tenorite (CuO) by PBE0 -> spin moment of Cu 0.70 μB [experiment: ordered moment 0.65 μB (for Cu)]